First-principles data

Na₄TlF₄Br in C2/m, No. 12 by HSE06@PBE → calculated band-gap energy 1.56 eV
HfGa in P-6m2, (11-20) surface, 9.4 Å film by PBE → calculated band-gap energy 0.00 eV
YSc2InN4 in I4/mmm by LDA → calculated band-gap energy 0.57 eV
Mn3Ir in P63/mmc, (10-10) surface, 4.4 Å film by revPBE (remark: doubtful) → calculated band-gap energy 0.00 eV; vs lab value: bulk Mn3Ir (L12 (AuCu3 type), Pm-3m): band gap 0 eV (metallic, no gap)
PbSnO₂ in P4/nmm, No. 129, sheet, 1L by rev-vdW-DF2 → calculated band-gap energy 2.41 eV
Hg₄ZnSe₅(112̄0) slab in R3m, No. 160, film thickness 8.5 Å by LAK → calculated band-gap energy 1.11 eV
Al2CS in R3m, (11-20) surface, 3.5 Å film by PBEsol → calculated band-gap energy 1.83 eV
InAlPAs in P3m1, (11-20) surface, 6.2 Å film by GLLB-SC → calculated band-gap energy 1.85 eV